Simulation summary

Compound, Symmetry, Case, Method, Remark, Result
FSG (SiOF) with 7 at.% F (modeled as Si36F8O68), -, "one Ar atom, energetically preferred site in one glass model, centered 3 Å from the nearest atom of the unperturbed network, closest approach Ar–F at 3.08 Å", rev-vdW-DF2 on r²SCAN+rVV10 geometries, not checked against measurements; the glass is a bond-switching model, "solution energy E_sol (gas-phase reference, negative = bound) -0.23 eV"
iridium oxide, #136, copper at an interstitial site, PBEsol on r²SCAN geometries, not checked against measurements; a structure wasn't relaxed in its final electronic state, solution energy of Cu relative to bulk Cu 3.11 eV
Li_i in a-SiOCN:H (11% H), -, "in charge state +1, E_F = (E_VBM + E_CBM)/2, averaged over the most favourable site per cell", DD-PBE0 on r²SCAN geometries, not checked against measurements; the glass is a bond-switching model, formation energy with μ_Li set to the energy of an isolated Li atom -3.10 eV
scandium trialuminide, #221, "iron on the scandium site, element-rich limits at μ_i = μ_i(pure element) or where a vacancy formation energy reaches zero, other compounds neglected", PBEsol on r²SCAN geometries, not checked against measurements, "solution energy of Fe under Al-rich conditions, relative to bulk Fe 0.57 eV; solution energy of Fe under Sc-rich conditions, relative to bulk Fe 2.47 eV"
"interstitial metal atom, Ni, in organosilicate low-k dielectric (SiCOH) with [CH3]/[Si] = 2/3", -, "defect charge 0, energetically preferred site of each cell, arithmetic mean over cells", HSE06 on r²SCAN geometries, not checked against measurements; the glass is a bond-switching model, formation energy with μ_Ni set to the energy of an isolated Ni atom -0.82 eV
amorphous SiO2 (densified), -, "one Xe atom, energetically preferred site in one glass model, centered 2.95 Å from the nearest atom of the unperturbed network, closest approach Xe–O at 3.15 Å", PBE0-D3(BJ) on r²SCAN+rVV10 geometries, not checked against measurements; the glass is a bond-switching model, "solution energy E_sol (gas-phase reference, negative = bound) -0.04 eV"
hydrogenated amorphous SiC with 42 atomic percent hydrogen (simulated as Si40C44H60), -, "one Ne atom, energetically preferred site in one glass model, centered 2.33 Å from the nearest atom of the unperturbed network, closest approach Ne–H at 2.38 Å", r²SCAN on r²SCAN+rVV10 geometries, not checked against measurements; the glass is a bond-switching model, "solution energy E_sol (gas-phase reference, negative = bound) 0.00 eV"
glassy Si4O5N2, -, "one Xe atom, energetically preferred site in one glass model, centered 2.12 Å from the nearest atom of the unperturbed network, closest approach Xe–O at 3.06 Å", rev-vdW-DF2 on r²SCAN+rVV10 geometries, not checked against measurements; a learned potential made the glass; bonds of the glass change, "solution energy E_sol (gas-phase reference, negative = bound) 0.38 eV"